B2GP-PLYP-D3(BJ)//ωB97X-D3(BJ) run on O⁺ + Rh + 2e⁻ channel in the electron ionization of gas-phase RhO (remark: not checked against measurements; a ground state's spin is unsure; an atom's spin-orbit lowering may be too small) finished: thermochemical threshold at 0 K = 17.91 eV
B2GP-PLYP-D3(BJ)//ωB97X-D3(BJ) run on the gas-phase ion-pair formation e⁻ + Me2C=CH2 → CH3CCH2⁺ + CH3⁻ + e⁻, parent molecule: isobutene (remark: not checked against measurements) finished: thermochemical threshold at 0 K = 11.65 eV
ωB97M-V//ωB97X-D3(BJ) run on gas-phase reaction e + SbHBr2 → SbHBr + Br⁺ + 2e (remark: not checked against measurements) finished: thermochemical threshold at 0 K = 14.33 eV
B2GP-PLYP-D3(BJ)//ωB97X-D3(BJ) run on the gas-phase dissociative ionization e⁻ + Si(vinyl)F3 → Si(vinyl)F2⁺ + F + 2 e⁻ (remark: not checked against measurements) finished: thermochemical threshold at 0 K = 14.37 eV
r2SCAN-D4//ωB97X-D3(BJ) run on electron-attachment-induced fragmentation of vapor-phase SnCl2(OH) into SnCl(OH)⁻ and neutral Cl (remark: not checked against measurements) finished: thermochemical threshold at 0 K = 0.83 eV
PBE0-D3(BJ)//ωB97X-D3(BJ) run on electron-attachment-induced fragmentation of vapor-phase BiBr3 into BiBr2⁻ and neutral Br (remark: not checked against measurements) finished: thermochemical threshold at 0 K = 0.13 eV
CCSD(T)//ωB97X-D3(BJ) run on the gas-phase dissociative electron attachment e⁻ + WH2F → WH2 + F⁻ (remark: not checked against measurements) finished: thermochemical threshold at 0 K = 2.44 eV
B2GP-PLYP-D3(BJ)//ωB97X-D3(BJ) run on the gas-phase ion-pair formation e⁻ + InCl2(dmae) → InCl(dmae)⁺ + Cl⁻ + e⁻, dmae: 2-dimethylaminoethoxo (remark: not checked against measurements) finished: thermochemical threshold at 0 K = 6.99 eV
B2GP-PLYP-D3(BJ)//ωB97X-D3(BJ) run on gas-phase ion-pair formation e⁻ + BHEt2 → BEt2⁺ + H⁻ + e⁻ (remark: not checked against measurements) finished: thermochemical threshold at 0 K = 9.66 eV
B2GP-PLYP-D3(BJ)//ωB97X-D3(BJ) run on gas-phase reaction e + XeF2 → XeF + F⁺ + 2e (remark: not checked against measurements) finished: thermochemical threshold at 0 K = 19.71 eV
r2SCAN-D4//ωB97X-D3(BJ) run on gas-phase dissociative ionization e⁻ + ReO3Me → ReO3 + CH3⁺ + 2 e⁻ (remark: not checked against measurements) finished: thermochemical threshold at 0 K = 13.55 eV
r2SCAN-D4//ωB97X-D3(BJ) run on gas-phase dissociative ionization e⁻ + SiF2(NHMe) → SiF(NHMe)⁺ + F + 2 e⁻ (remark: not checked against measurements) finished: thermochemical threshold at 0 K = 13.52 eV
PBE0-D3(BJ)//ωB97X-D3(BJ) run on the gas-phase dissociative ionization e⁻ + ZrH3(SH) → ZrH3⁺ + SH + 2 e⁻ (remark: not checked against measurements) finished: thermochemical threshold at 0 K = 11.45 eV
PBE0-D3(BJ)//ωB97X-D3(BJ) run on gas-phase ion-pair formation e⁻ + Ru(EtCp) → Ru⁺ + EtCp⁻ + e⁻ (remark: not checked against measurements; an atom's spin-orbit lowering may be too small) finished: thermochemical threshold at 0 K = 8.74 eV
CCSD(T)//ωB97X-D3(BJ) run on the gas-phase dissociative ionization e⁻ + C2F3 → CF2C + F⁺ + 2 e⁻, parent molecule: trifluorovinyl radical (remark: not checked against measurements) finished: thermochemical threshold at 0 K = 21.70 eV
r2SCAN-D4//ωB97X-D3(BJ) run on the gas-phase ion-pair formation e⁻ + tBu-dad → (CH3)3CNCHCHNC(CH2)(CH3)2⁺ (rearranged) + H⁻ + e⁻, parent molecule: 1,4-di-tert-butyl-1,4-diazabutadiene (remark: not checked against measurements) finished: thermochemical threshold at 0 K = 8.12 eV
PBE0-D3(BJ)//ωB97X-D3(BJ) run on gas-phase dissociative electron attachment e⁻ + Ge(vinyl)4 → Ge(vinyl)3⁻ + C2H3 (remark: not checked against measurements) finished: thermochemical threshold at 0 K = 1.97 eV
B2GP-PLYP-D3(BJ)//ωB97X-D3(BJ) run on gas-phase dissociative ionization e⁻ + BCl2(StBu) → BCl2⁺ + StBu + 2 e⁻ (remark: not checked against measurements) finished: thermochemical threshold at 0 K = 11.67 eV
B2GP-PLYP-D3(BJ)//ωB97X-D3(BJ) run on polar dissociation of an isolated SiF(OH)2 molecule to Si(OH)2⁺ and F⁻ by electron impact (remark: not checked against measurements) finished: thermochemical threshold at 0 K = 10.19 eV
CCSD(T)//ωB97X-D3(BJ) run on gas-phase reaction e + HfCl3(OH) → HfCl2(OH) + Cl⁺ + 2e (remark: not checked against measurements) finished: thermochemical threshold at 0 K = 18.15 eV
ωB97M-V//ωB97X-D3(BJ) run on I⁻ production by DEA to gas-phase CClBrI2 with CClBrI as the neutral fragment (remark: not checked against measurements) finished: thermochemical threshold at 0 K = -1.36 eV
r2SCAN-D4//ωB97X-D3(BJ) run on gas-phase dissociative ionization e⁻ + ScCl2(OEt) → ScCl(OEt)⁺ + Cl + 2 e⁻ (remark: not checked against measurements) finished: thermochemical threshold at 0 K = 11.44 eV
ωB97M-V//ωB97X-D3(BJ) run on gas-phase dissociative electron attachment e⁻ + TaF5(PMe3) → TaF4(PMe3)⁻ (as loosely held pieces) + F (remark: not checked against measurements) finished: thermochemical threshold at 0 K = 4.96 eV
B2GP-PLYP-D3(BJ)//ωB97X-D3(BJ) run on gas-phase dissociative electron attachment e⁻ + AlMe2(SiCl3) → AlMe(SiCl3)⁻ + CH3 (remark: not checked against measurements) finished: thermochemical threshold at 0 K = 1.33 eV